crystal, case, functional, remark, result
Al2O3 on (0001) 4H-SiC, "Al atom (bonded to 2 O at 1.77 to 1.79 Å, 1 C at 1.97 Å and 1 Al at 2.59 Å; 2.0 Å from the defect's centre; 1.1 Å into the amorphous Al2O3 from the interface at the C face (000-1) of 4H-SiC) at an O vacancy (charge -1; spin moment 1 μB; 1.8 Å into the amorphous Al2O3 from the interface at the C face (000-1) of 4H-SiC) in a stack", PBEsol ΔSCF on HSE06 geometries, atoms' shifts narrowly missed their lab check; one small model of the interface; the frozen core made Al's shifts 12% off in test molecules, "Al 2p core-level shift in the initial-state approximation, relative to the average for atoms inside the amorphous Al2O3 in the absence of the defect -0.84 eV; final-state term in ΔEB(Al 2p), taking the interior mean of the defect-free amorphous Al2O3 as zero -1.05 eV"
a-Al2O3-coated a-InGaZnO4, Al atom (bonded to 3 O at 1.75 to 1.77 Å and 1 N at 1.88 Å; bonded to the added N; 1.8 Å into the amorphous Al2O3 from the interface) at an O vacancy with 2 N in place of 2 O beside it (charge +3; spin moment 1 μB; 0.5 Å into the amorphous Al2O3 from the interface) in a stack, PBEsol ΔSCF on HSE06 geometries, atoms' shifts narrowly missed their lab check; one small model of the interface; includes a wider rearrangement of the stack; an unsure alignment; atoms move off their sites; the frozen core made Al's shifts 12% off in test molecules, initial-state component of the Al 2p CLS vs. the same atom in the defect-free cell 0.74 eV; final-state (screening) contribution to the Al 2p binding energy shift relative to the same atom in the defect-free structure -0.23 eV